Compound	Symmetry	System	Method	Remark	Result
K2TaNbO6	P4mm	-1% biaxial strain in the (001) plane	DFT-PBE	doubtful	electron effective mass 0.42 m_0
NbCrS2Se2	P2/m	+2.4% uniaxial strain along [010]	vdW-DF2	-	magnetic moment per atom 0.4 μB/atom
Al2InSb3	P3m1	-	DFT-HSE06	-	calculated Eg 1.5 eV
Mn2KF6	Imma	-	PBE+U	-	V/N 17 Å^3/atom
Ni3PtGeSi3	Pm	+2% uniaxial strain along [100]	DFT-PBEsol	-	density of states within about 0.2 eV of the Fermi energy 0.291 states/eV per atom; strain energy Es 2.879 meV/atom; longitudinal stress in uniaxial tension (+) or compression (−) 3.455 GPa
Sn2Ge3SiN8	Cm	+1% biaxial strain in the (001) plane	DFT-PBEsol	-	lattice parameter along the a axis 10.40 Å; b lattice parameter 6.001 Å; unit cell dimension c 6.004 Å; density 6.462 g cm⁻³; mean nearest-neighbor separation 1.958 Å; minimum distance from N to its nearest neighbors 1.901 Å
CuCo	P-6m2	-	EAM (force field)	-	V/N 11 Å^3/atom
RuNi2Ga	Fm-3m	-	DFT-PBE	-	density of states within about 0.2 eV of the Fermi energy 1.428 states/eV per atom; Fermi velocity averaged over the Fermi surface 1.668 10⁵ m/s; spin polarisation in the vicinity of the Fermi level -45.41 %; maximum spin magnetic moment on a single atom 0.706 Bohr magnetons